Formula  Case  Theory  Remark  dTS(Mo-N), breaking bond [Å]  Magnitude of the TS imaginary frequency with the slab atoms held fixed [1/cm]  net adsorbate charge at the transition state from Bader analysis [e]  Zero-point energy correction to the forward activation energy [eV]
the reaction Mo((CH3)3CN)2(N(CH3)2)2* → Mo((CH3)3CN)2(N(CH3)2)* + N(CH3)2* on Si-terminated tetragonal MoSi2(112) precovered with 2.4 N(CH3)2 per nm²  1.65 nm² cell  rev-vdW-DF2  the surface itself rearranges; the layer rearranges into a higher form than its reference, and a lower one may exist  2.59  121  -1.29  -0.01